DFT results

AlAsInSb (R3m) / GGA-PBEsol / lattice parameter along the a axis 3.886 Å / lattice parameter c 20.95 Å / calculated density 6.156 g/cm^3 / mean nearest-neighbour (NN) spacing 2.734 Å / smallest interatomic separation 2.585 Å